First-principles data

| Compound | Space group | System | Functional | Remark | Result |
|---|---|---|---|---|---|
| CoAl | P213 | - | DFT (LDA) | - | cell volume per atom 11 Å^3/atom |
| K2Ti2O5 | C2/m | - | DFT (r2SCAN) | - | calculated bandgap 3.8 eV |
| Nb₃S₂Te₄ | P3m1, No. 156 | - | r²SCAN+rVV10 | - | cell volume per atom 25 Å^3/atom |
| Ag₂Mn₃Ru | Pm, No. 6 | - | GAM | - | average DOS within approximately ±0.2 eV of the Fermi level 0.739 states/eV per atom; spin polarisation of the electronic states near the Fermi level -23.56 %; highest spin magnetic moment among all atomic sites 3.879 μ_B |
| InGa2BSb4 | R3m | at 4 GPa | rev-vdW-DF2 | - | calculated bandgap 0.0 eV |
| Cu2In2SnSb | R3m | - | hybrid DFT (HSE06) | - | frequency of the lowest Γ-point optical mode (negative values denote imaginary frequencies) 59.73 cm-1 |
| FNiO₂ | C222₁, No. 20 | - | hybrid DFT (HSE06) | - | ΔH_f -0.6 eV per atom |
| IrPd₇ | Fm-3m, No. 225 | - | LDA (VWN) | - | average DOS within approximately ±0.2 eV of the Fermi level 1.747 states/eV per atom |
| SnCd3SeTe3 | Amm2 | - | hybrid DFT (HSE06) | - | D_calc 5.780 g/cm3; average nearest-neighbor distance ⟨d_NN⟩ 2.812 Å; unit cell dimension a 4.529 Å; unit-cell edge length b 10.50 Å; c-axis lattice parameter 11.09 Å; average Sn-site bond length (4 nearest neighbors) 3.026 Å |
| Zn3GeS2Se2 | Cmmm | - | PET-OMat-S (machine-learned potential) | - | frequency of the lowest Γ-point optical mode (negative values denote imaginary frequencies) -92.90 cm-1 |
| CoCuMg₂N₂ | Pmmm, No. 47 | - | DFT (r2SCAN) | - | net spin moment 0.0 μ_B/atom |
| Cr₈Hf₂NbTa | P-4m2, No. 115 | - | AM05 | - | average DOS within approximately ±0.4 eV of the Fermi level 0.763 states/eV per atom |
| B₂CY | Pmma, No. 51 | constrained to the UB₂C lattice | HISS | - | average DOS within approximately ±0.2 eV of the Fermi level 0.184 states/eV per atom |
| Cl₅Cs₂In | P4/mmm, No. 123 | - | DFT (r2SCAN) | - | conduction-band effective mass 0.65 m_e |
| cesium tetrabromomanganate(II) (Cs₂MnBr₄) | I4/mmm, No. 139 | - | DFT (r2SCAN) | not the ground state | net spin moment 0.7 μ_B/atom |
| C₃₂H₁₆O₆ | P2₁/c, No. 14 | pressure: 1 GPa | HSE06+D3(BJ) | - | calculated bandgap 1.5 eV |